DFT results

fcc Ar by rVV10 (remark: doubtful) => harmonic average of the effective mass of holes over crystal directions 2.306 mₑ
tetragonal Cd2GeO4 in I4/mmm by DFT (r2SCAN) (remark: doubtful) => harmonic average of the effective mass of holes over crystal directions 1.631 mₑ
orthorhombic CdAlNO in Pmc21 by DFT (r2SCAN) => harmonic average of the effective mass of holes over crystal directions 1.069 mₑ
monoclinic NaNCO in Cm, constrained to the AgNCO lattice by DFT (LDA) (remark: doubtful) => harmonic average of the effective mass of holes over crystal directions 3.643 mₑ
trigonal KLi2IrH6 in P-3m1 by DFT-PBEsol (remark: doubtful: two programs disagree under PBEsol) => harmonic average of the effective mass of holes over crystal directions 1.401 mₑ
fergusonite LuTaO4 in C2/c, +1% equibiaxial strain in (100) by DFT (r2SCAN) => harmonic average of the effective mass of holes over crystal directions 1.764 mₑ, E_strain 2.077 meV/atom, direction-averaged in-plane stress σ_ip (positive for tension) 3.303 GPa
BaAgNaSe2 in Cmme by HSE12+SOC (remark: doubtful) => harmonic average of the effective mass of holes over crystal directions 1.713 mₑ
Sc2In2GaN5 in R-3m by DFT-PBEsol (remark: doubtful) => harmonic average of the effective mass of holes over crystal directions 0.650 mₑ